compound & space group & case & functional & remark & result \\
\hline
MoSi₂ & I4/mmm & migration of the rhodium interstitial & RPBE on r²SCAN geometries & not checked against measurements & in-plane migration barrier, (001) plane 2.92 eV; upper-bound activation energy for migration in three dimensions 3.39 eV \\
diamond cubic Si & - & defect pair of a chromium interstitial and gallium at a substitutional site (Crᵢ–Ga_Si), charge +1, spin 2, about Cs symmetry, nucleus: Si with 3 Si at 2.34 to 2.39 Å, 1 Ga at 2.45 Å and 1 Cr at 2.76 Å, 2.76 Å from the atom with the most spin & DD-PBE0 on HSE06 geometries & the isotropic part lacks core polarization & isotropic HFCC of ²⁹Si -2.86 MHz; ²⁹Si anisotropic HFCC A_aniso (A∥ = A_iso + 2A_aniso) -2.34 MHz \\
the sublimation 2 Ho(O2CtBu)3(s) → Ho2C30H54O12(g) & - & chain structure, space group P63/m, an ordered model of a disordered crystal & r²SCAN-D4//rev-vdW-DF2 & the same calculation in rev-vdW-DF2 missed its lab check on differences between like compounds; the volume may be wrong, to judge by measurements & sublimation energy at 0 K without ZPE 287.0 kJ/mol; subl. enthalpy (298 K) 282.4 kJ/mol \\
an adatom of Pt on free-standing monolayer GaSe & - & - & HSE & a charge is only barely stable & most stable charge state for EF at midgap 0.00 e; most positive thermodynamically stable charge 1 e; stable charge state, min. -1 e \\
α-cristobalite SiO₂(101) with a single-silanol density of 4.9 × 10^14 cm⁻² & - & etch step (*O)3Si(OH) + HF(g) + NH3(g) → (*O)3SiF + H2O(g) + NH3(g) (HF replacing OH, with NH3 as the proton's relay), cell area 1.63 nm² & ωB97M-V//r²SCAN+rVV10 & r2SCAN+rVV10 missed its lab check on barriers; a higher saddle may lie on the way; the saddle covers only a later part of the step; the saddle covers only part of the step & reverse barrier height referenced to the adsorbed products 0.68 eV \\
Ta₂C & P-3m1 & titanium dopant on a tantalum site (Ti_Ta), chemical potentials bounded by the elemental phases or spontaneous vacancy formation, competing compounds not considered & optB86b-vdW on r²SCAN geometries & not checked against measurements & solution energy of Ti under Ta-rich conditions, relative to bulk Ti -0.15 eV; solution energy of Ti under C-rich conditions, relative to bulk Ti -1.15 eV \\
a free-standing (0001) film of 6 cation layers cut from hexagonal (P-3m1) La2O3 & - & indexed on a 3.9 × 3.9 × 6.1 Å cell, 2×2 cell, bare, doped with 1 Hf for La and 1 N for O per 53 Å² cell, dopants in the outermost cation layer & PBEsol on r²SCAN+rVV10 geometries & the same calculation in r2SCAN+rVV10 missed its lab check; includes a lasting rearrangement of the host & segregation energy from the film's middle (negative if favorable) -0.877 eV per Hf \\
HfSi(210) surface reaction SiIOCH₃* → SiOCH₃* + I* (Si-terminated slab, cell edges b < c < a) & - & - & rev-vdW-DF2 & - & TS Si···I distance (bond cleavage) 3.48 Å; TS imaginary mode frequency with a frozen slab (absolute value) 64 cm-1; Q_ads^TS (Bader, net) -0.81 e; zero-point energy correction to the forward activation energy -0.01 eV \\
wurtzite AlN & P63mc & Hf on Al's site next to a vacancy of Al, charge +1, spin 3/2, about Cs symmetry, nucleus: Al with 4 N at 1.87 to 1.88 Å, 1.87 Å from the atom with the most spin, mean of 2 alike & DD-PBE0 on HSE06 geometries & the ground state is unsure & aluminum-27 nuclear quadrupole coupling eQV_zz/h -2.45 MHz; spin density integrated over the atom's Voronoi cell 0.000 electrons \\
adsorbed BCl₃ on rutile GeO₂(110) after fluorination to 5.6 terminal plus 5.6 bridging F per nm² & - & coverage 0.93 × 10¹⁴ cm⁻², molecular state & r²SCAN+rVV10 & at best metastable, as a reacted form is lower in r2SCAN+rVV10 & nearest nonbonded approach of adsorbate B to surface F 2.84 Å; largest change in boron-chlorine bond length on adsorption 0.005 Å \\
bare Ru(0001) slab & - & Si atom (bonded to 3 O and C) of intact adsorbed (3-aminopropyl)triethoxysilane, 0.63 nm⁻² coverage & r²SCAN ΔSCF on r²SCAN+rVV10 geometries & not checked against measurements & core-level Si 2p3/2 binding-energy shift (relative to Si bonded to 3 O and C in gaseous APTES, after adding the adsorbate-free surface's work function) 0.92 eV; initial-state part of the Si 2p3/2 shift (relative to Si bonded to 3 O and C in gaseous APTES, after adding the adsorbate-free surface's work function) 2.79 eV; final-state (screening) part of the Si 2p3/2 shift (relative to Si bonded to 3 O and C in gaseous APTES, after adding the adsorbate-free surface's work function) -1.87 eV \\
anatase (TiO₂) & - & cobalt dopant on a titanium site (Co_Ti), μ_tot(q = +1) = 2 μB, μ_tot(q = 0) = 1 μB & HSE & the same atoms are lower as another defect; the host itself traps this carrier about as well & (+/0) charge transition level above the VBM 0.86 eV; (+/0) charge transition level below the CBM 2.81 eV \\
amorphous 10:1:1 indium-gallium-zinc oxide & - & O atom (bonded to 3 In and 1 Zn at 2.04 to 2.28 Å), melt-quench model no. 5, without defects & r²SCAN & such values missed their lab check; a learned potential made the glass & ¹⁷O NMR quadrupolar coupling parameter C_Q 3.45 MHz; quadrupolar asymmetry parameter ηQ 0.26 \\
one additional C atom incorporated in an amorphous Ta₇₅Si₂₅ matrix & - & in one cell, at the highest saddle of the easiest endless path, with nearby atoms Ta 2.02, Ta 2.05, Ta 2.11, Ta 2.30, Ta 2.33 Å away, without zero-point energy & RPBE on rescaled r²SCAN geometries & not checked against measurements; for H in metallic glasses such barriers are mostly above the measured ones; a learned potential made the glass & Ea,perm per atom (diamond reference) 0.56 eV \\
uncovered, distorted (100) face of TaN in its cubic phase & - & O atom (bonded to O, and to Ta of the surface; one of 2 alike) of intact adsorbed O3, 0.65 nm⁻² coverage & r²SCAN on r²SCAN+rVV10 geometries & the thin slab distorts; the surface is metastable, as it has a lower form; at best metastable, as a reacted form is lower & ground-state Bader charge of O -0.61 e; Bader charge on O in the core-hole state, including the charge of the hole -0.42 e; adsorbate Bader electron gain in the core-hole state (overstates charge transfer) 0.76 \\
C-type Y₂O₃ & - & aluminum dopant on an yttrium site (Al_Y), charge 0, C2 symmetry, local vibrational mode: the only one found about its light atoms, mostly of atoms other than the defect's Al & r²SCAN & may lie within the host's longitudinal optical band & fraction of the mode's kinetic energy on an O atom 1.85 Å from the defect's Al (larger fraction of 2 such atoms) 0.14; proportion of the vibrational mode's kinetic energy carried by an O neighbour 1.85 Å away from the Al of the defect (lesser share of 2 such neighbours) 0.13; fraction of the mode's kinetic energy on a nearby O atom (larger contribution of 2 such atoms) 0.12; fraction of the mode's kinetic energy on a nearby O atom (smaller contribution of 2 such atoms) 0.12; proportion of the vibrational mode's kinetic energy localised on the aluminum of the defect 0.08 \\
ligand-exchange intermediate for WH₃(O)Cl(g) + BH₃(g) → WH₄(O)(g) + BH₂Cl(g) & - & on the singlet surface, new bonds made with the old ones still present & PW6B95-D3(BJ)//ωB97X-D3(BJ) & not checked against measurements & H(298 K) − ΣH(free reactants, 298 K) -104.3 kJ/mol \\
Pt(111) with a quarter monolayer of O adsorbed at fcc hollows in a (2×2) pattern & - & C atom (in C5H4N; bonded to H and 2 C; 3.1 Å above the adsorbate-free surface's top heavy atom; one of 2 alike) of reacted pyridine (split into C5H4N (on O and Pt) and H (on Pt)), 0.94 nm⁻² coverage & PBEsol ΔSCF on r²SCAN+rVV10 geometries & its lab check passed, but had no case like this; other products may be lower & BE(C 1s) relative to the Fermi edge with single-line experimental calibration 283.90 eV \\
beryllium-doped Hf₀.₅Zr₀.₅O₂, monoclinic P21/c polymorph, 3.12% cation-site substitution, 1.56% of O sites vacant as compensation & - & film constrained in plane to the (001) net of the polar phase, biaxially strained by -2%, own lowest-energy orientation, alloy modeled by one Zr₁₆Hf₁₅BeO₆₃ SQS & r²SCAN+rVV10 & not checked against measurements & energy relative to the polar orthorhombic Pca2_1 film -34.2 meV per formula unit \\
bare monoclinic HfO2(001) & - & O atom (bonded to C and Al, and to Hf of the surface) of intact adsorbed AlMe2(OiPr), coverage 0.95 per nm² & HSE06 ΔSCF on r²SCAN+rVV10 geometries & not checked against measurements; the surface is metastable, as it has a lower form; at best metastable, as a reacted form is lower; a bond of the surface opens & O 1s BE shift (ref. O bound to C and Al in DMAI vapor) 0.80 eV \\
polar o-phase (Pca21) ZrO₂ (100) film with 6 layers of metal ions and vacuum on both sides & - & c-axis polarization, 2 HCl added to each side of the slab, in-plane cell area 26 Å² & LDA on r²SCAN+rVV10 geometries & not checked against measurements; the bare film is only metastable & [E(slab + n HCl) − E(bare slab) − n E(HCl)]/n -1.732 eV \\
Si DB backed by three Si atoms near the Si(001)/HfO₂ interface & - & 0.6 Å into the Si from interface 1, the upper (001) face of Si against HfO2, total charge 0, reaction: Si• + NH3 → Si-NH2 + H & r²SCAN & one path at one site in one model; the bonds that change differ from those named; the released atom ends up bonded, not free; the products have a lower arrangement; only H's modes are counted; not checked against measurements & ZPE(TS) − ZPE(initial state), H isotope -0.271 eV; zero-point vibrational energy (ZPVE) correction to the forward barrier height, deuterium case -0.192 eV; change in reverse barrier height due to zero-point energy, H case -0.130 eV; zero-point energy correction to the reverse barrier for deuterium -0.092 eV; zero-point energy of the products minus that of the reactants, with hydrogen -0.141 eV; zero-point vibrational energy (ZPVE) correction to the energy of reaction, deuterium case -0.100 eV \\
cubic diamond (C) & - & defect pair of a lattice vacancy and aluminum at a substitutional site (Vac_C–Al_C), charge 0, spin 1/2, about Cs symmetry, nucleus: C with 3 C at 1.51 to 1.52 Å and 1 Al at 2.06 Å, 2.73 Å from the atom with the most spin, mean of 2 alike & PBEsol on HSE06 geometries & - & isotropic ¹³C hyperfine coupling constant 21.9 MHz; b(¹³C) (where A∥ = a + 2b) 8.20 MHz; spin density integrated over the atom's Voronoi cell 0.071 electrons \\
gaseous Fe(dmbd)(CO)3 & - & name: tricarbonyl(2,3-dimethylbutadiene)iron & ωB97M-V//ωB97X-D3(BJ) & - & Fe 3d character of the orbital vacated on vertical ionization 55 %; C 2p character of the orbital vacated on vertical ionization 30 %; O 2p character of the orbital vacated on vertical ionization 8 %; root-mean-square orbital radius r_rms of the electron removed by vertical ionization 1.6 Å \\
amorphous indium zinc oxide with an atomic In:Zn ratio of 5:1 & - & In atom (bonded to 6 O; 2.90 Å from the defect) at interstitial H (charge +1; as a hydroxyl; nearest metals In at 2.7 Å, Zn at 2.7 Å, In at 2.8 Å, In at 2.9 Å and In at 3.2 Å) & HSE06 on r²SCAN geometries & such values missed their lab check, which had only other elements; a learned potential made the glass; includes a lasting rearrangement of the glass & C_Q(¹¹⁵In) -262 MHz \\
amorphous gallium zinc oxide with an atomic Ga:Zn ratio of 1:5 & - & Zn atom (bonded to 4 O at 1.93 to 2.03 Å) (the lower in coupling of 2 such), melt-quench model no. 3, without defects & HSE06 on r²SCAN geometries & such values missed their lab check; a learned potential made the glass & ⁶⁷Zn quadrupolar coupling constant C_Q -18.4 MHz \\
reaction CH3OH* → CH3* + OH* on Rh(211) precovered with 1.7 hfac per nm² & - & 1.78 nm² cell, hfac: hexafluoroacetylacetonate & rev-vdW-DF2 & not checked against measurements; the layer has a lower arrangement that the search missed; the search may have missed a lower arrangement of the layer & reaction energy E_rxn, non-interacting separate adsorbates -0.59 eV \\
amorphous indium gallium oxide with an atomic In:Ga ratio of 3:1 & - & In atom (bonded to 6 O; 3.92 Å from the defect) at an O vacancy (charge +2; the missing O was bonded to 2 In and 1 Ga; nearest metals Ga at 2.3 Å, In at 2.5 Å, In at 2.5 Å, Ga at 2.6 Å and In at 2.9 Å) & r²SCAN & not checked against measurements; a learned potential made the glass; without the cell's charged background, about 0.2 eV higher per unit of positive charge; with the core hole its sign may differ & initial-state contribution to the In 1s binding energy shift from the average over In atoms in the defect-free film -0.48 eV; initial-state indium 1s core-electron binding energy minus that of the same atom without the defect 0.17 eV \\
wurtzite ZnO & P6₃mc & defect pair of an oxygen vacancy defect and a magnesium dopant on a zinc site (Vac_O–Mg_Zn), μ_tot(q = +1) = 1 μB, μ_tot(q = 0) = 0 μB & HSE06 + one-dimensional multiphonon theory & one charge is never the lowest (negative U); the pair isn't bound at some charges; from an extrapolated curve; other routes probably dominate; such values missed their lab check badly, and real capture can be far faster & direct non-radiative multiphonon capture cross-section for holes at 300 K, defect initially in charge state 0 3.5e-19 cm²; direct non-radiative multiphonon capture cross-section for holes at 150 K, defect initially in charge state 0 2.2e-19 cm²; direct non-radiative multiphonon capture cross-section for holes at 450 K, defect initially in charge state 0 4.2e-19 cm²; hole trapping coefficient at 300 K via direct multiphonon emission, trap charge state 0 prior to capture 3.1e-12 cm³/s; Ea of the hole-capture cross-section σp(T) around 300 K (initial charge state q = 0) 0.02 eV \\
Ge on Hf's site near the interface of monoclinic HfO2(001) on amorphous SiO2 & - & 0.5 Å into the monoclinic HfO2 from interface 2, at a site bonded to 7 O & HISS & one site in one model; a metastable level in HSE06; the same calculation in HSE06 missed its lab check & trap level Et(0/-1) above EV of monoclinic HfO₂ 5.33 eV; trap level Et(-1/-2) above EV of monoclinic HfO₂ 4.44 eV \\
anatase TiO2 with 1 Er for Ti and 1 Ta for Ti in 16 formula units & - & lowest arrangement found, stress-free, space group P1 & HSE06 on r²SCAN+rVV10 geometries & not checked against measurements; 4f levels left out & computed bandgap energy 3.7 eV \\
gaseous Sc(iPr)Cl2 & - & name: dichloro(isopropyl)scandium & binary-encounter-Bethe (BEB) theory on Hartree-Fock orbitals with an ωB97M-V threshold & not checked against measurements & maximum total electron ionization cross section σ_max 17.5 Å²; electron energy at which the ionization cross section peaks 72 eV \\